Simulation summary

A Zr_{Y} center in cubic yttrium oxide (on the 8a site with 6 O neighbours at a mean 2.28 Å) was studied in r2SCAN with HSE06 band edges (remark: a further charge may be stable; this method missed its lab check), where its most positive stable charge equals 1 e and its lowest thermodynamically stable charge state equals 0.00 e.
Within DD-RSH-CAM, W on Mg's site in rutile MgF2 [P42/mnm] (remark: a further charge may be stable; the carriers may be the host's own; a charge may not be stable) is found to have a most positive stable charge of 4 e.
Within r2SCAN with HSE06 band edges, a Cl_{N} center in hexagonal gallium nitride (remark: a further charge may be stable) is found to have a most positive stable charge of 2 e and a lowest thermodynamically stable charge state of 0.00 e.
Within DD-RSH-CAM, a Ge_{Be} center in wurtzite beryllium oxide [P63mc, hexagonal] (remark: a further charge may be stable) is found to have a most positive stable charge of 2 e and a lowest thermodynamically stable charge state of -4 e.